Calculated properties

[DFT-LDA] WMoS4 (C2/m), sheet, 2 layers: E_vac − E_CBM = 4.41 eV
[r²SCAN] Ga₂AsSb (P3m1, no. 156), (112̄0) surface, film thickness 8.3 Å: E_vac − E_CBM = 3.83 eV
[GGA-PBE] Ag₃Cl₂Br (Immm, no. 71), (100) surface, film thickness 8.0 Å: E_vac − E_CBM = 4.61 eV
[GGA-PBEsol] CuPt-ordered Ga₂PAs, (112̄0) surface, film thickness 8.0 Å: E_vac − E_CBM = 4.19 eV
[RPBE] InAlO₃ (Cc, no. 9), (010) surface, film thickness 6.1 Å: E_vac − E_CBM = 4.12 eV
[RPBE] Sc₂InN₃ (P3̄m1, no. 164), (101̄0) surface, film thickness 8.4 Å: E_vac − E_CBM = 2.91 eV
[GGA-PBEsol] AgBiSCl₂ (Cmcm, no. 63), (100) surface, film thickness 4.0 Å: E_vac − E_CBM = 4.26 eV
[DFT-LDA] orthorhombic CaF₂, (001) surface, film thickness 10.4 Å: E_vac − E_CBM = 1.44 eV
[GGA-PBEsol] Ge₂SeS, free-standing 2D crystal: E_vac − E_CBM = 3.70 eV
[r²SCAN] BN, free-standing 2D crystal: E_vac − E_CBM = 0.80 eV
[GGA-PBEsol] Pb₅S₃SeTe (R3m, no. 160), (112̄0) surface, film thickness 4.3 Å: E_vac − E_CBM = 3.24 eV
[r2SCAN+rVV10] low quartz (SiO₂), (0001) surface, film thickness 11.0 Å: E_vac − E_CBM = 4.57 eV; vs experiment: SiO2 (phase not stated): electron affinity 0.9 eV
[r2SCAN+D3(BJ)] PbO (Pmn2₁, no. 31), free-standing 2D crystal, thickness 1 layer: E_vac − E_CBM = 2.13 eV
[DFT-LDA] gamma-GaSe, free-standing 2D crystal, N = 2 layers: E_vac − E_CBM = 4.39 eV; vs experiment: GaSe (phase not stated): electron affinity 3.35 eV
[PBE+D3] Sb₄SeS₅, free-standing 2D crystal (remark: doubtful): E_vac − E_CBM = 5.23 eV
[HSE06@PBE] Bi₂O₂S (I4/mmm, no. 139), (101) surface, film thickness 11.1 Å: E_vac − E_CBM = 2.90 eV
[GGA-PBE] Pb₅S₄Se (Immm, no. 71), (100) surface, film thickness 4.3 Å: E_vac − E_CBM = 3.15 eV
[PBE+D3(BJ)] Bi₂S₃, free-standing 2D crystal: E_vac − E_CBM = 5.37 eV
[GGA-PBE] NbNO (I4₁md, no. 109), (110) surface, film thickness 5.6 Å: E_vac − E_CBM = 4.49 eV
[GGA-PBE] NaBaP (P-62m), (10-10) surface, 20.4 Å film: E_vac − E_CBM = 1.75 eV
[GGA-PBE] HfTiO4 (P2/c), (001) surface, 7.7 Å film: E_vac − E_CBM = 3.77 eV
[HSE06@PBE] fluorite CdF₂ (Fm3̄m, no. 225), (110) surface, film thickness 7.5 Å: E_vac − E_CBM = 3.84 eV; vs experiment: CdF2 (fluorite, Fm-3m): electron affinity 4 eV (single crystal, photoemission yield)
[GGA-PBE] wurtzite AlSb, (101̄0) surface, film thickness 3.8 Å: E_vac − E_CBM = 3.41 eV; vs experiment: AlSb (zincblende, F-43m): electron affinity 3.65 eV
[HSE06@PBE] GaS (R3̄m, no. 166), free-standing 2D crystal, N = 2 layers: E_vac − E_CBM = 3.48 eV